First-principles data

1. ZnAl2S4 (zinc aluminum sulfide), isolated sheet, parallel-stacked bilayer, S on top of Al: PBE+D3(BJ) DOS near EF (about ±0.2 eV) 0.108 states/eV per atom, bilayer E_bind per unit area 0.747 J/m²